{"formula": "subsurface interstitial F under the Si-terminated C49-TiSi2(021) surface", "case": "axes a < c < b, the most weakly bound atom of an adsorbed layer of 4.9 F atoms/nm² (4 per cell), with the others left on the surface, most stable site up to 2.37 Å deep", "xc": "rev-vdW-DF2", "remark": "the real surface would probably be partly covered by its own adatoms; metastable, as a structure with a displaced host atom lies over 1 eV lower", "maximum host displacement Δr_max due to all F atoms in the cell [angstrom]": 0.54, "total host strain energy E_strain from all F atoms in the cell [eV]": 2.46}
{"formula": "subsurface interstitial F under the Cu(100) surface", "case": "the most weakly bound atom of an adsorbed layer of 5.1 F atoms/nm² (3 per cell), with the others left on the surface, most stable site 2.15 to 4.3 Å deep", "xc": "rev-vdW-DF2", "remark": "metastable, as a structure with another adatom moved lies lower", "maximum host displacement Δr_max due to all F atoms in the cell [angstrom]": 1.15, "total host strain energy E_strain from all F atoms in the cell [eV]": 2.26}
{"formula": "Si adsorbed on Rh(110)", "case": "1.6 Si atoms/nm², most stable site", "xc": "rev-vdW-DF2", "Δr_max (host atoms) [angstrom]": 0.12, "E_strain(host) [eV]": 0.15}
{"formula": "atomic F on the Mo/Si-terminated tetragonal MoSi2(110) surface", "case": "the most weakly bound atom of an adsorbed layer of 9.3 F atoms/nm² (5 per cell), with the others left on the surface, most stable site", "xc": "rev-vdW-DF2", "remark": "metastable, as a structure with a displaced host atom lies lower", "maximum host displacement Δr_max due to all F atoms in the cell [angstrom]": 0.80, "total host strain energy E_strain from all F atoms in the cell [eV]": 1.37}
{"formula": "interstitially dissolved oxygen just under the stepped (211) face of iridium", "case": "1.4 O atoms/nm², most stable site up to 2.15 Å deep", "xc": "rev-vdW-DF2", "Δr_max (host atoms) [angstrom]": 0.54, "E_strain(host) [eV]": 1.96}
{"formula": "TS geometry for migration of atomic fluorine into the ScSi(010) surface terminated by Sc", "case": "axes c < a < b, the most weakly bound atom of an adsorbed layer of 10.3 F atoms/nm² (6 per cell), with the others left on the surface, between its most stable site up to 2.15 Å deep and that 2.15 to 4.3 Å deep", "xc": "rev-vdW-DF2", "remark": "a whole plane shifted sideways, so it may depend on the slab's size; the saddle leads to a state with a displaced host atom; the saddle leads to a state with another adatom moved", "maximum host displacement Δr_max due to all F atoms in the cell [angstrom]": 1.96, "total host strain energy E_strain from all F atoms in the cell [eV]": 6.82}
{"formula": "oxygen atom adsorbed on the Si/Ti termination of Ti5Si3(0001)", "case": "the most weakly bound atom of an adsorbed layer of 10.4 O atoms/nm² (5 per cell), with the others left on the surface, most stable site", "xc": "rev-vdW-DF2", "remark": "metastable, as a structure with one of the layer's atoms under the surface lies lower", "maximum host displacement Δr_max due to all O atoms in the cell [angstrom]": 0.37, "total host strain energy E_strain from all O atoms in the cell [eV]": 0.92}